Calculated properties

VRh2Pt (space group P4/mmm) | DFT (PBEsol) | room-temperature resistivity 18.5 micro-ohm cm